DFT results

Li4ZrTiSi2O10 (space group P4mm, No. 99)
functional: PBE
remark: doubtful: it includes the strain energy of another functional's geometry
energy of mixing ΔE_mix (reference states: Li2TiSiO5 and Li2ZrSiO5, both in space group P4/nmm): 7.485 meV/atom